First-principles data

Within r2SCAN, a Zn atom (bonded to 4 O; 3.59 Å from the defect) at two interstitial H from a split H2 (charge 0; as one H on metal and a hydroxyl; the metals nearest to either H are Zn at 1.9 Å, In at 1.9 Å, Ga at 2.4 Å, In at 2.5 Å and Zn at 3.2 Å) in a-InGaZnO4 at a low density of 4.75 g/cm³ (remark: such values missed their lab check; a learned potential made the glass) is found to have a C_Q(⁶⁷Zn) of -17.2 MHz and an electric field gradient asymmetry parameter of 0.27.

Within r2SCAN, a Zn atom (bonded to 3 O; 3.72 Å from the defect) at an O vacancy (charge 0; the missing O was bonded to 4 Zn; nearest metals Zn at 1.6 Å, Zn at 1.7 Å, Zn at 1.8 Å, Zn at 2.0 Å and Zn at 3.4 Å) in In-Zn-O in the amorphous phase (In:Zn at. ratio 1:5) (remark: such values missed their lab check; a learned potential made the glass) is found to have a C_Q(⁶⁷Zn) of 51.2 MHz and an electric field gradient asymmetry parameter of 0.43.

A Zn atom (bonded to 4 O; 2.65 Å from the defect) at an O vacancy holding two H (charge +2; as one H on metal and a hydroxyl; the missing O was bonded to 4 Zn; nearest metals Zn at 1.8 Å, Zn at 1.9 Å, Zn at 2.1 Å, Zn at 2.4 Å and Zn at 3.4 Å) in Ga-Zn-O in the amorphous phase (Ga:Zn at. ratio 1:2) was studied in r2SCAN (remark: such values missed their lab check; a learned potential made the glass), where its C_Q(⁶⁷Zn) equals -22.7 MHz and its electric field gradient asymmetry parameter equals 0.59.

Within HSE06 on r²SCAN geometries, a Zn atom (bonded to 4 O; 2.60 Å from the defect) at interstitial H (charge +1; as a hydroxyl; nearest metals Zn at 2.4 Å, Ga at 2.5 Å, Zn at 2.6 Å, Zn at 2.6 Å and Zn at 2.8 Å) in Ga-Zn-O in the amorphous phase (Ga:Zn at. ratio 1:5) (remark: such values missed their lab check; a learned potential made the glass; includes a lasting rearrangement of the glass) is found to have a C_Q(⁶⁷Zn) of 37.2 MHz.

Within r2SCAN, a Zn atom (bonded to 4 O; 3.93 Å from the defect) at an O vacancy holding one H (charge -1; as H on metal; the missing O was bonded to 2 Ga and 1 Zn; nearest metals Zn at 1.7 Å, Ga at 1.7 Å, Ga at 2.1 Å, Zn at 3.4 Å and Ga at 3.5 Å) in Ga-Zn-O in the amorphous phase (Ga:Zn at. ratio 1:1) (remark: such values missed their lab check; a learned potential made the glass; metals trap two of the electrons) is found to have a C_Q(⁶⁷Zn) of -12.2 MHz and an electric field gradient asymmetry parameter of 0.76.

Within r2SCAN, a Zn atom (bonded to 4 O; 3.66 Å from the defect) (the lower in coupling of 2 such) at interstitial H (charge +1; as a hydroxyl; nearest metals Zn at 2.3 Å, Zn at 2.4 Å, Zn at 2.5 Å, Zn at 2.8 Å and In at 3.3 Å) in amorphous In-Zn oxide (In:Zn = 1:3) (remark: such values missed their lab check; a learned potential made the glass; includes a lasting rearrangement of the glass) is found to have a C_Q(⁶⁷Zn) of -26.6 MHz and an electric field gradient asymmetry parameter of 0.40.

Within HSE06 on r²SCAN geometries, a Zn atom (bonded to 5 O; 3.08 Å from the defect) at interstitial H (charge +1; as a hydroxyl; nearest metals Zn at 2.4 Å, In at 2.5 Å, In at 2.6 Å, In at 2.7 Å and In at 3.0 Å) in amorphous indium gallium zinc oxide with an atomic ratio of In:Ga:Zn = 5:1:6 (remark: such values missed their lab check; a learned potential made the glass; the structure isn't a minimum in HSE06) is found to have a C_Q(⁶⁷Zn) of -16.0 MHz.

A Zn atom (bonded to 4 O; 2.65 Å from the defect) at interstitial H (charge -1; as a hydroxyl; nearest metals Zn at 2.6 Å, Zn at 2.7 Å, Zn at 2.9 Å, Ga at 3.0 Å and In at 3.2 Å) in amorphous indium gallium zinc oxide with an atomic ratio of In:Ga:Zn = 1:3:6 was studied in HSE06 on r²SCAN geometries (remark: such values missed their lab check; a learned potential made the glass; it may ionize in a larger cell; metals trap two of the electrons, and in HSE06 such forms are almost never as stable as charge +1; the sign means little, as η is near 1), where its C_Q(⁶⁷Zn) equals 10.8 MHz.

A Zn atom (bonded to 3 O; to 4 O without the defect; 2.71 Å from the defect) at an O vacancy (charge 0; the missing O was bonded to 1 In and 3 Zn; nearest metals Zn at 1.7 Å, In at 2.4 Å, Zn at 2.4 Å, Zn at 2.7 Å and Zn at 3.0 Å) in In-Zn-O in the amorphous phase (In:Zn at. ratio 1:2) was studied in HSE06 on r²SCAN geometries (remark: such values missed their lab check; a learned potential made the glass), where its C_Q(⁶⁷Zn) equals 55.0 MHz.

A Zn atom (bonded to 5 O; 3.81 Å from the defect) at an O vacancy (charge +2; the missing O was bonded to 4 In; nearest metals In at 2.1 Å, In at 2.3 Å, In at 2.5 Å, In at 2.6 Å and In at 3.3 Å) in In-Zn-O in the amorphous phase (In:Zn at. ratio 2:1) was studied in r2SCAN (remark: such values missed their lab check; a learned potential made the glass; the sign means little, as η is near 1), where its C_Q(⁶⁷Zn) equals -18.0 MHz and its electric field gradient asymmetry parameter equals 0.93.

A Zn atom (bonded to 5 O; 2.94 Å from the defect) at an O vacancy (charge 0; the missing O was bonded to 2 In, 1 Ga and 1 Zn; nearest metals Ga at 1.5 Å, In at 2.1 Å, In at 2.6 Å, Zn at 2.9 Å and Zn at 3.0 Å) in amorphous indium gallium zinc oxide with an atomic ratio of In:Ga:Zn = 3:2:1 was studied in HSE06 on r²SCAN geometries (remark: such values missed their lab check; a learned potential made the glass), where its C_Q(⁶⁷Zn) equals 30.8 MHz.

A Zn atom (bonded to 4 O; 2.40 Å from the defect) at an O vacancy (charge +2; the missing O was bonded to 2 Ga and 2 Zn; nearest metals Ga at 1.9 Å, Zn at 2.4 Å, Ga at 2.4 Å, Zn at 2.5 Å and Zn at 3.6 Å) in amorphous indium gallium zinc oxide with an atomic ratio of In:Ga:Zn = 2:1:3 was studied in r2SCAN (remark: such values missed their lab check; a learned potential made the glass; includes a lasting rearrangement of the glass), where its C_Q(⁶⁷Zn) equals -21.1 MHz and its electric field gradient asymmetry parameter equals 0.33.